Simulation summary

| Crystal | System | Functional | Shortest bond length Ti-O [Å] | Longest bond length Ti-O [Å] | Bond length Ti-C (to the adsorbate) [Å] |
|---|---|---|---|---|---|
| clean anatase TiO₂(101) | surface Ti atom (bonded to 5 O, and to C of the adsorbate; 0.7 Å below the adsorbate-free surface's top heavy atom) beside intact adsorbed AlMe3, θ = 0.86 nm⁻² | r2SCAN+rVV10 | 1.91 | 1.97 | 2.37 |